{"compound": "γ-GaSe", "space_group": "R3m", "system": "+2% uniaxial strain along [1-100]", "method": "HSE06+D3", "frequency of the lowest Γ-point optical mode (negative values denote imaginary frequencies) [1/cm]": 57.53}
{"compound": "BaCdPt2O6", "space_group": "Amm2, no. 38", "method": "MACE-MPA-0 (machine-learned potential)", "remark": "doubtful: the cell is unstable against strain in DFT", "GH [GPa]": 30.08, "VRH-averaged elastic modulus E [GPa]": 83.08, "νH": 0.381, "longitudinal wave velocity of the polycrystalline aggregate [km s⁻¹]": 4.101, "shear sound speed (polycrystalline) [km s⁻¹]": 1.798, "θD from elastic constants [K]": 256.2}
{"compound": "cubic CaGeO3 perovskite", "method": "DFT (PBEsol)", "remark": "doubtful", "relative permittivity εr (electronic contribution, averaged over directions)": 4.426, "directionally averaged long-wavelength refractive index": 2.104}
{"compound": "MgZn5O6", "space_group": "P-3m1, no. 164", "system": "at 3 GPa", "method": "DFT (PBEsol)", "frequency of the lowest Γ-point optical mode (negative values denote imaginary frequencies) [1/cm]": 68.64, "relative permittivity εr (electronic contribution, averaged over directions)": 4.923, "directionally averaged long-wavelength refractive index": 2.219, "extraordinary minus ordinary refractive index": -0.024}
{"compound": "ordered Ga0.5Al0.5N", "space_group": "P4/nmm, no. 129", "system": "shear strain of +4.5% between the [110] and [001] directions", "method": "r2SCAN meta-GGA", "frequency of the lowest Γ-point optical mode (negative values denote imaginary frequencies) [1/cm]": 173.0, "lattice thermal conductivity (κxx + κyy + κzz)/3 at 300 K [W m⁻¹ K⁻¹]": 18.52, "lattice contribution to the thermal conductivity normal to the c axis at 300 K [W m⁻¹ K⁻¹]": 21.00, "lattice thermal conductivity parallel to c (300 K) [W m⁻¹ K⁻¹]": 13.57, "mean κ_lat of the monoisotopic crystal at T = 300 K [W m⁻¹ K⁻¹]": 18.62}
{"compound": "HfZrSe3Te", "space_group": "P3m1", "system": "-2.25% uniaxial strain along [1-100], other dimensions held", "method": "SCAN", "DOS near EF (about ±0.2 eV) [states/eV per atom]": 0.168}
{"compound": "Li2ZnGeS2Se2", "space_group": "C2, no. 5", "method": "PET-OMAD-S (machine-learned potential)", "enthalpy of formation [eV atom⁻¹]": -0.82}
{"compound": "Be2CdZnS4", "space_group": "P3m1, no. 156", "method": "GAM", "elastic tensor component C13 [GPa]": 38.13, "elastic tensor component C33 [GPa]": 159.5, "elastic tensor component C44 [GPa]": 28.19, "νH": 0.289, "longitudinal wave velocity of the polycrystalline aggregate [km s⁻¹]": 5.624, "shear sound speed (polycrystalline) [km s⁻¹]": 3.061}
{"compound": "ordered In0.5Ga0.5I3", "space_group": "C2, no. 5", "method": "HSE06+D3(BJ)", "frequency of the lowest Γ-point optical mode (negative values denote imaginary frequencies) [1/cm]": 45.10}
{"compound": "ZnNi2Cu3", "space_group": "P6/mmm", "system": "on the lattice of MgNi2Cu3", "method": "r²SCAN+rVV10", "total magnetic moment per atom [Bohr magnetons per atom]": 0.00}
{"compound": "HgCu3O2", "space_group": "P2, no. 3", "method": "r2SCAN meta-GGA", "enthalpy of formation [eV atom⁻¹]": -0.38}
{"compound": "W2Mo2Se7S", "space_group": "P1, no. 1", "method": "HSE06+D3(BJ)", "enthalpy of formation [eV atom⁻¹]": -0.74}
{"compound": "Mg2Zn3CdS2Se4", "space_group": "P1, no. 1", "method": "PET-OMat-S+D3(BJ) (machine-learned potential)", "GH [GPa]": 20.75, "VRH-averaged elastic modulus E [GPa]": 55.72, "maximum zone-centre vibrational frequency of the computational cell [1/cm]": 359.6, "mixing enthalpy with respect to Cmc21 MgCd2SSe2 and Cmc21 MgZn2SSe2 [meV atom⁻¹]": 3.316, "νH": 0.343, "longitudinal wave velocity of the polycrystalline aggregate [km s⁻¹]": 4.469}
{"compound": "γ-GeSi2N4", "system": "at 5 GPa", "method": "DFT (PBEsol)", "remark": "without LO-TO splitting", "maximum zone-center phonon frequency (no LO-TO splitting) [1/cm]": 951}
{"compound": "Li2Na2HfTe4", "space_group": "C222, no. 21", "method": "HSE06 hybrid DFT", "mean atomic volume [Å³ per atom]": 53.8}
{"compound": "La2PTe", "space_group": "P4/mmm, no. 123", "system": "lattice fixed to that of La2AsTe", "method": "r2SCAN meta-GGA", "⟨dNN⟩ [Å]": 3.170, "average P-site bond length (6 nearest neighbors) [Å]": 3.173}
{"compound": "Cu5Si", "space_group": "Cmmm, no. 65", "method": "r²SCAN+D3(BJ)-ATM", "mean atomic volume [Å³ per atom]": 11.4}
{"compound": "La3ZnSn2", "space_group": "P4/mmm, no. 123", "method": "DFT-LDA", "mean atomic volume [Å³ per atom]": 27.4}
{"compound": "MgZnS2", "space_group": "P3m1", "system": "+1.2% biaxial strain in the (0001) plane", "method": "r2SCAN meta-GGA", "out-of-plane strain ε⊥ for the (0001) orientation [%]": -0.896}
{"compound": "In2AlBAs4", "space_group": "Amm2, no. 38", "system": "+2.25% (001) biaxial strain", "method": "DFT (PBEsol)", "frequency of the lowest Γ-point optical mode (negative values denote imaginary frequencies) [1/cm]": 45.15}
{"compound": "WNb2Al9", "space_group": "Fmmm", "method": "PET-MAD-S 1.6 (machine-learned potential)", "bulk modulus K [GPa]": 134}
{"compound": "TiMo2Se6", "space_group": "P3m1, no. 156", "system": "-1.5% biaxial strain parallel to (0001), zero out-of-plane strain", "method": "GFN1-xTB (tight binding)", "remark": "doubtful: it relaxed to a cell whose proportions differ from the given one's by over 8%", "DOS near EF (about ±0.2 eV) [states/eV per atom]": 0.484, "strain energy per atom [meV atom⁻¹]": 4.086, "average in-plane stress (tensile positive) [GPa]": -2.371}
{"compound": "CdAl4P4Te", "space_group": "R3m, no. 160", "method": "DFT (PBEsol)", "elastic tensor component C44 [GPa]": 24.17, "νH": 0.306, "longitudinal wave velocity of the polycrystalline aggregate [km s⁻¹]": 5.867, "shear sound speed (polycrystalline) [km s⁻¹]": 3.099, "θD from elastic constants [K]": 365.0}
{"compound": "Ba2SiO4", "space_group": "Fddd, no. 70", "method": "HSE06 hybrid DFT", "computed energy band gap [eV]": 5.60}